* Ge1 Ni4 P1 (space group Pnma), (110) face, spin polarisation off: DFT-r2SCAN work function 4.9 eV
* Ni6 O9 V2 (space group P-1), (21-1) face: DFT-r2SCAN surface energy 1.2 J/m2